First-principles data

1. ZrTiTa4Mo6 (space group C2/m, #12), at 7.5 GPa: GGA-PBEsol electronic density of states near the Fermi level (within about 0.4 eV) 0.938 states/eV per atom
2. MoGaSb (space group I4mm, #107): SG4 electronic density of states near the Fermi level (within about 0.4 eV) 0.254 states/eV per atom
3. AuSnSb (space group F-43m): GGA-PBEsol (remark: doubtful) electronic density of states near the Fermi level (within about 0.4 eV) 0.335 states/eV per atom
4. Ir4Cu (space group I4/m): DFT-LDA electronic density of states near the Fermi level (within about 0.4 eV) 0.890 states/eV per atom
5. TaNb2Mo2Rh (space group I4mm, #107): r2SCAN+SOC electronic density of states near the Fermi level (within about 0.4 eV) 0.648 states/eV per atom, ΔH_mix relative to Ta3Mo2Rh (P4/mmm) and Nb3Mo2Rh (P4/mmm) 1.223 meV atom⁻¹
6. HfZrSn2Te8 (space group I-4m2, #119): rev-vdW-DF2 electronic density of states near the Fermi level (within about 0.4 eV) 0.478 states/eV per atom
7. LaLuCo2Si2 (space group Imma), -1.2% uniaxial strain along [100]: GGA-PBEsol electronic density of states near the Fermi level (within about 0.4 eV) 0.617 states/eV per atom, E_strained − E_unstrained 0.499 meV atom⁻¹
8. AuZnAl4 (space group I4_1/amd, #141), lattice fixed to that of NiZnAl4: BEEF-vdW electronic density of states near the Fermi level (within about 0.4 eV) 0.228 states/eV per atom
9. Nb3Cu2AuZn6 (space group Cmmm): BEEF-vdW electronic density of states near the Fermi level (within about 0.4 eV) 0.419 states/eV per atom, ΔH_mix relative to NbCuZn2 (P4/mmm) and NbAuZn2 (P4/mmm) -1.504 meV atom⁻¹
10. Ca2HfZrSb3P (space group Pm, #6): LAK electronic density of states near the Fermi level (within about 0.4 eV) 0.207 states/eV per atom
11. HfTa2C3 (space group P-3m1, #164): MS1 (remark: doubtful) electronic density of states near the Fermi level (within about 0.4 eV) 0.248 states/eV per atom
12. Ca2MgPd2 (space group C2/m, #12): HSE electronic density of states near the Fermi level (within about 0.4 eV) 0.349 states/eV per atom
13. Fe2AgAl3 (space group P4/mmm, #123): HSE electronic density of states near the Fermi level (within about 0.4 eV) 0.286 states/eV per atom, spin polarization ratio near the Fermi energy -41.48 %, maximum local spin moment 0.638 μB
14. Ag2FePbS4 (space group Fmm2, #42): r²SCAN electronic density of states near the Fermi level (within about 0.4 eV) 0.416 states/eV per atom, G_VRH 10.13 GPa, Hill-averaged Young's modulus 28.51 GPa, highest Γ-point phonon frequency of the simulation cell 342.0 cm^-1, maximum local spin moment 3.444 μB, isotropic Poisson ratio (VRH) 0.407
15. ZrTe2Se (space group P2_1/m, #11): HSE12s electronic density of states near the Fermi level (within about 0.4 eV) 0.158 states/eV per atom
16. Nb10SnPb (space group C2/m, #12), -2.25% axial strain along [100] at fixed cross-section: GGA-PBEsol electronic density of states near the Fermi level (within about 0.4 eV) 0.819 states/eV per atom, E_strained − E_unstrained 6.872 meV atom⁻¹, stress along the uniaxial loading direction (positive for tension) -5.636 GPa